Computed values

## MgGa$_2$SiAs$_4$ (I$\bar{4}$2m), H in an interstitial position, in the growth that favours it most
r2SCAN with HSE06 band edges results
defect formation energy with E$_F$ halfway between the VBM and CBM: 1.83 eV

## Ba3AlF9 (Pnma), S on F's site, site 4c at 0.36 0.25 0.65, in the growth that favours it most
r2SCAN with HSE06 band edges results
remark: further charges may be stable
defect formation energy with E$_F$ halfway between the VBM and CBM: 1.56 eV